DFT results

Within HSE06, CaMgTe2 (P4/mmm) (remark: doubtful: it includes the strain energy of another functional's geometry) is found to have a ΔE_mix vs. Fm-3m CaTe and Fm-3m MgTe of 55.98 meV per atom.